Q: What does RPBE give for Cu self-diffusion along the Σ3 (112)[1-10] symmetric tilt grain boundary in fcc Cu (remark: the same calculation in r2SCAN missed its lab check)?
A: The energy required to form a Cu vacancy is 0.69 eV and the formation energy E_f of the Cu self-interstitial defect is 1.12 eV.